compound  case  functional  remark  result
the reaction WCl6* + AlH2* → WCl5* + AlH2Cl* on W(110)  -  harmonic transition-state theory on optB88-vdW//rev-vdW-DF2  the same calculation in rev-vdW-DF2 missed its lab check on barriers; only an estimate, as no saddle converged  lg(kf/s⁻¹) at 200 °C, site-normalised, unit coverages 9.2; lg(kf/s⁻¹) at 300 °C, site-normalised, unit coverages 9.8; lg(kf/s⁻¹) at 400 °C, site-normalised, unit coverages 10.3; base-10 logarithm of the per-site reverse rate constant in s⁻¹ at 300 °C and unit coverages -22.7
reaction IrCp(CO)2* + H* → Ir(CO)2* + CpH* on Ir(211)  -  harmonic transition-state theory on RPBE//rev-vdW-DF2  a pose with a barely broken bond is lower; the saddle is only one stage's, and another may be higher; DFT didn't follow the whole path  lg(kf/s⁻¹) at 200 °C, site-normalised, unit coverages 4.4; lg(kf/s⁻¹) at 300 °C, site-normalised, unit coverages 6.0; lg(kf/s⁻¹) at 400 °C, site-normalised, unit coverages 7.1
the reaction Co(acac)3* → Co(CH3C(O)CHC(CH2)O)(acac)2* + H* on Si-terminated CoSi2(111)  acac: acetylacetonate  harmonic transition-state theory on rev-vdW-DF2  this method missed its lab check on barriers  log10(kf/s⁻¹) at 200 °C 4.4; log10(kf/s⁻¹) at 300 °C 5.9; log10(kf/s⁻¹) at 400 °C 7.0; base-10 logarithm of the per-site reverse rate constant in s⁻¹ at 300 °C and unit coverages -3.5; reactive sticking coefficient at 300 °C (log10) -7.1
the reaction CH3NH* → CH3N* + H* on Si-terminated ZrSi2(021) (axes c < a < b)  -  harmonic transition-state theory on rev-vdW-DF2  this method missed its lab check on barriers  log10(kf/s⁻¹) at 200 °C 1.7; log10(kf/s⁻¹) at 300 °C 3.7; log10(kf/s⁻¹) at 400 °C 5.1; base-10 logarithm of the per-site reverse rate constant in s⁻¹ at 300 °C and unit coverages 1.5
SiHOCH(CH3)2(ads) → CH3CH(CH3)O(ads) + SiH(ads) on C49-TiSi2(021) (Si termination, a < c < b)  -  harmonic transition-state theory on r²SCAN+rVV10//rev-vdW-DF2  the same calculation in rev-vdW-DF2 missed its lab check on barriers; the surface itself rearranges  log10(kf/s⁻¹) at 200 °C 12.3; log10(kf/s⁻¹) at 300 °C 12.5; log10(kf/s⁻¹) at 400 °C 12.7
SiHI2* → SiHI* + I* on the Si-terminated tetragonal MoSi2(112) surface  -  harmonic transition-state theory on RPBE//rev-vdW-DF2  -  log10(kf/s⁻¹) at 200 °C 10.5; log10(kf/s⁻¹) at 300 °C 10.8; log10(kf/s⁻¹) at 400 °C 11.0; base-10 logarithm of the per-site reverse rate constant in s⁻¹ at 300 °C and unit coverages 6.9
the reaction CH3C(CH2)N* + O* → CH3C(CH)N* + OH* on Mo(321)  -  harmonic transition-state theory on RPBE//rev-vdW-DF2  -  lg(kf/s⁻¹) at 200 °C, site-normalised, unit coverages 4.2; lg(kf/s⁻¹) at 300 °C, site-normalised, unit coverages 6.0; lg(kf/s⁻¹) at 400 °C, site-normalised, unit coverages 7.2; base-10 logarithm of the per-site reverse rate constant in s⁻¹ at 300 °C and unit coverages 5.0
CHCHCHCHCH + O → CHCHCHCHC + OH reaction with all species adsorbed on Ru(10-11)  -  harmonic transition-state theory on RPBE//rev-vdW-DF2  -  lg(kf/s⁻¹) at 200 °C, site-normalised, unit coverages 0.6; lg(kf/s⁻¹) at 300 °C, site-normalised, unit coverages 2.8; lg(kf/s⁻¹) at 400 °C, site-normalised, unit coverages 4.3; base-10 logarithm of the per-site reverse rate constant in s⁻¹ at 300 °C and unit coverages 2.6
reaction NiCl2* + Si* → NiCl* + SiCl* on Si-terminated NiSi2(111)  -  harmonic transition-state theory on rev-vdW-DF2  this method missed its lab check on barriers; the path may rise further; the barrier may be too low, as DFT didn't follow the whole path; a lower minimum lies just before the saddle; only an estimate, as no saddle converged  lg(kf/s⁻¹) at 200 °C, site-normalised, unit coverages 10.7; lg(kf/s⁻¹) at 300 °C, site-normalised, unit coverages 11.0; lg(kf/s⁻¹) at 400 °C, site-normalised, unit coverages 11.2
breakdown of Al(CH2CHCH2)I already adsorbed on Al/Co-terminated CoAl(110) into AlI* and CH2CHCH2*  -  harmonic transition-state theory on rev-vdW-DF2  this method missed its lab check on barriers; an earlier saddle may be higher  log10(kf/s⁻¹) at 200 °C 9.6; log10(kf/s⁻¹) at 300 °C 10.3; log10(kf/s⁻¹) at 400 °C 10.7; base-10 logarithm of the per-site reverse rate constant in s⁻¹ at 300 °C and unit coverages 8.9
elementary step CHC(O)CF(O)O* + * → CHC(O)CFO* + O* on Cu(111)  -  harmonic transition-state theory on RPBE//rev-vdW-DF2  -  log10(kf/s⁻¹) at 200 °C 10.9; log10(kf/s⁻¹) at 300 °C 11.3; log10(kf/s⁻¹) at 400 °C 11.6; base-10 logarithm of the per-site reverse rate constant in s⁻¹ at 300 °C and unit coverages 2.9
cleavage of CCHCC* into CHC* and C2* on PtSi(011) terminated by Si (axis convention b < a < c)  -  harmonic transition-state theory on rev-vdW-DF2  this method missed its lab check on barriers  log10(kf/s⁻¹) at 200 °C -8.1; log10(kf/s⁻¹) at 300 °C -4.3; log10(kf/s⁻¹) at 400 °C -1.6; base-10 logarithm of the per-site reverse rate constant in s⁻¹ at 300 °C and unit coverages 6.2
reaction NbH3Cp2* + H* → NbH3(Cp)* + CpH* on Si-terminated NbSi2(10-12)  -  harmonic transition-state theory on RPBE//rev-vdW-DF2  the saddle is only one stage's, and another may be higher; the barrier may be far too high, as the path may not begin at the reactant's lowest pose; DFT didn't follow the whole path  lg(kf/s⁻¹) at 200 °C, site-normalised, unit coverages -8.2; lg(kf/s⁻¹) at 300 °C, site-normalised, unit coverages -4.7; lg(kf/s⁻¹) at 400 °C, site-normalised, unit coverages -2.2
elementary step C2H5* + * → C2H4* + H* on Pt(111)  -  harmonic transition-state theory on rev-vdW-DF2  this method missed its lab check on barriers  log10(kf/s⁻¹) at 200 °C 7.0; log10(kf/s⁻¹) at 300 °C 7.9; log10(kf/s⁻¹) at 400 °C 8.6; base-10 logarithm of the per-site reverse rate constant in s⁻¹ at 300 °C and unit coverages 5.1
reaction Al(dmap)I* → Al(dmap)* + I* on Al/Ni-terminated NiAl(110)  dmap: 1-dimethylamino-2-propoxide  harmonic transition-state theory on r²SCAN+rVV10//rev-vdW-DF2  the same calculation in rev-vdW-DF2 missed its lab check on barriers  log10(kf/s⁻¹) at 200 °C 9.1; log10(kf/s⁻¹) at 300 °C 9.8; log10(kf/s⁻¹) at 400 °C 10.2; base-10 logarithm of the per-site reverse rate constant in s⁻¹ at 300 °C and unit coverages 10.2
reaction Al(dmap)I* → AlI* + dmap* on Al-terminated θ-CuAl2(001)  dmap: 1-dimethylamino-2-propoxide  harmonic transition-state theory on RPBE//rev-vdW-DF2  DFT didn't follow the whole path  log10(kf/s⁻¹) at 200 °C -2.6; log10(kf/s⁻¹) at 300 °C 0.1; log10(kf/s⁻¹) at 400 °C 2.0; base-10 logarithm of the per-site reverse rate constant in s⁻¹ at 300 °C and unit coverages 3.9
the reaction Ru(CH3C(CH2)C(CH2)CH2)* → Ru* + CH3C(CH2)C(CH2)CH2* on Ru/Si-terminated CsCl-type RuSi(110)  -  harmonic transition-state theory on rev-vdW-DF2  this method missed its lab check on barriers; a much lower path may exist; DFT didn't follow the whole path  log10(kf/s⁻¹) at 200 °C -16.3; log10(kf/s⁻¹) at 300 °C -11.0; log10(kf/s⁻¹) at 400 °C -7.3; base-10 logarithm of the per-site reverse rate constant in s⁻¹ at 300 °C and unit coverages 0.8
the reaction TiCp(NH)Cl* → TiCpCl* + NH* on N/Ti-terminated TiN(100)  -  harmonic transition-state theory on r²SCAN+rVV10//rev-vdW-DF2  the same calculation in rev-vdW-DF2 missed its lab check on barriers  log10(kf/s⁻¹) at 200 °C -12.2; log10(kf/s⁻¹) at 300 °C -7.8; log10(kf/s⁻¹) at 400 °C -4.7; base-10 logarithm of the per-site reverse rate constant in s⁻¹ at 300 °C and unit coverages 7.3
surface reaction Mo(NH3)(OH)(ads) → MoO(NH3)(ads) + H(ads) on the Mo/N-terminated (001) plane of β-Mo2N  -  harmonic transition-state theory on r²SCAN+rVV10//rev-vdW-DF2  the same calculation in rev-vdW-DF2 missed its lab check on barriers  log10(kf/s⁻¹) at 200 °C 4.1; log10(kf/s⁻¹) at 300 °C 5.6; log10(kf/s⁻¹) at 400 °C 6.7; base-10 logarithm of the per-site reverse rate constant in s⁻¹ at 300 °C and unit coverages -1.8
scission of TiF* into Ti* and F* on a Ti5Si3(0001) surface exposing both Si and Ti  -  harmonic transition-state theory on r²SCAN+rVV10//rev-vdW-DF2  the same calculation in rev-vdW-DF2 missed its lab check on barriers; run without spin, with rev-vdW-DF2's change with spin added  log10(kf/s⁻¹) at 200 °C 4.3; log10(kf/s⁻¹) at 300 °C 5.8; log10(kf/s⁻¹) at 400 °C 6.9
H atom transfer from adsorbed CH3CCH2 to the Al-terminated Al3Ti(110) surface, leaving CH3CCH*  -  harmonic transition-state theory on RPBE//rev-vdW-DF2  -  log10(kf/s⁻¹) at 200 °C 7.0; log10(kf/s⁻¹) at 300 °C 8.0; log10(kf/s⁻¹) at 400 °C 8.7; base-10 logarithm of the per-site reverse rate constant in s⁻¹ at 300 °C and unit coverages 9.7
the reaction SiCl4* → SiCl3* + Cl* on Ni-terminated δ-Ni2Si(100) (axes b < a < c)  -  harmonic transition-state theory on optB88-vdW//rev-vdW-DF2  the same calculation in rev-vdW-DF2 missed its lab check on barriers; the saddle is mainly another motion than the bond's breaking  log10(kf/s⁻¹) at 200 °C 8.0; log10(kf/s⁻¹) at 300 °C 8.8; log10(kf/s⁻¹) at 400 °C 9.3; base-10 logarithm of the per-site reverse rate constant in s⁻¹ at 300 °C and unit coverages -1.1; reactive sticking coefficient at 300 °C (log10) -0.1
detachment of CH3 from surface-bound Al(CH3), with both CH3 and Al staying adsorbed, on Al/Ir-terminated IrAl(110)  -  harmonic transition-state theory on RPBE//rev-vdW-DF2  the barrier may be too low, as DFT didn't follow the whole path  log10(kf/s⁻¹) at 200 °C -8.1; log10(kf/s⁻¹) at 300 °C -4.6; log10(kf/s⁻¹) at 400 °C -2.1; base-10 logarithm of the per-site reverse rate constant in s⁻¹ at 300 °C and unit coverages 5.8
SiCl(ads) + H(ads) → HCl(ads) + Si(ads) on Co/Si-terminated CoSi(100)  -  harmonic transition-state theory on optB88-vdW//rev-vdW-DF2  the same calculation in rev-vdW-DF2 missed its lab check on barriers  lg(kf/s⁻¹) at 200 °C, site-normalised, unit coverages 2.3; lg(kf/s⁻¹) at 300 °C, site-normalised, unit coverages 4.2; lg(kf/s⁻¹) at 400 °C, site-normalised, unit coverages 5.6; base-10 logarithm of the per-site reverse rate constant in s⁻¹ at 300 °C and unit coverages 11.9
dissociation of adsorbed CH into adsorbed C and H atoms on the Hf/N-terminated HfN(100) surface  -  harmonic transition-state theory on RPBE//rev-vdW-DF2  the program warned about an electronic state  log10(kf/s⁻¹) at 200 °C 1.8; log10(kf/s⁻¹) at 300 °C 3.9; log10(kf/s⁻¹) at 400 °C 5.4; base-10 logarithm of the per-site reverse rate constant in s⁻¹ at 300 °C and unit coverages 3.0
the reaction BN(C(CH3)(NCH3))(CH3)* → Me-amd* + B* on Rh(111)  Me-amd: N,N'-dimethylacetamidinate  harmonic transition-state theory on RPBE//rev-vdW-DF2  -  log10(kf/s⁻¹) at 200 °C -5.4; log10(kf/s⁻¹) at 300 °C -2.3; log10(kf/s⁻¹) at 400 °C -0.1; base-10 logarithm of the per-site reverse rate constant in s⁻¹ at 300 °C and unit coverages 7.9
N2(a) → 2 N(a) step on a RuAl(100) slab with Al termination  -  harmonic transition-state theory on RPBE//rev-vdW-DF2  the reactant is unbound in this method, so this means little  log10(kf/s⁻¹) at 200 °C 1.9; log10(kf/s⁻¹) at 300 °C 3.9; log10(kf/s⁻¹) at 400 °C 5.3
elementary step Ir(PF3)* → Ir* + PF3* on the Si termination of IrSi(011) (cell with b < a < c)  -  harmonic transition-state theory on RPBE//rev-vdW-DF2  -  log10(kf/s⁻¹) at 200 °C -9.4; log10(kf/s⁻¹) at 300 °C -5.6; log10(kf/s⁻¹) at 400 °C -2.9; base-10 logarithm of the per-site reverse rate constant in s⁻¹ at 300 °C and unit coverages 3.3
the reaction CH3CCHCCH2* → CH2CCHCCH2* + H* on Al/Sc-terminated Al3Sc(111)  -  harmonic transition-state theory on optB88-vdW//rev-vdW-DF2  the same calculation in rev-vdW-DF2 missed its lab check on barriers  log10(kf/s⁻¹) at 200 °C 5.0; log10(kf/s⁻¹) at 300 °C 6.4; log10(kf/s⁻¹) at 400 °C 7.4; base-10 logarithm of the per-site reverse rate constant in s⁻¹ at 300 °C and unit coverages 7.9
reaction Ti(N(CH3)2)3(Cp)* → Ti(N(CH3)2)2(Cp)* + N(CH3)2* on Al-terminated γ-TiAl(110)  -  harmonic transition-state theory on r²SCAN+rVV10//rev-vdW-DF2  the same calculation in rev-vdW-DF2 missed its lab check on barriers; the energy of spin polarization is rev-vdW-DF2's; the slab's lower magnetic state isn't used  log10(kf/s⁻¹) at 200 °C 3.3; log10(kf/s⁻¹) at 300 °C 4.7; log10(kf/s⁻¹) at 400 °C 5.7; base-10 logarithm of the per-site reverse rate constant in s⁻¹ at 300 °C and unit coverages -8.2; reactive sticking coefficient at 300 °C (log10) -6.3
the reaction CH4* → CH3* + H* on Co(0001)  -  harmonic transition-state theory on RPBE//rev-vdW-DF2  -  log10(kf/s⁻¹) at 200 °C -1.1; log10(kf/s⁻¹) at 300 °C 1.0; log10(kf/s⁻¹) at 400 °C 2.5; base-10 logarithm of the per-site reverse rate constant in s⁻¹ at 300 °C and unit coverages 6.2; reactive sticking coefficient at 300 °C (log10) -12.1
reaction Al(CH3)3* + TaBr5* → Al(CH3)3Br* + TaBr4* on the Al-terminated Al3Ta(110) surface  -  harmonic transition-state theory on optB88-vdW//rev-vdW-DF2  the same calculation in rev-vdW-DF2 missed its lab check on barriers; close to its periodic image, so may depend on the cell's size; only an estimate, as no saddle converged; further bonds break past the saddle  lg(kf/s⁻¹) at 200 °C, site-normalised, unit coverages 6.0; lg(kf/s⁻¹) at 300 °C, site-normalised, unit coverages 7.1; lg(kf/s⁻¹) at 400 °C, site-normalised, unit coverages 7.8; base-10 logarithm of the per-site reverse rate constant in s⁻¹ at 300 °C and unit coverages -1.9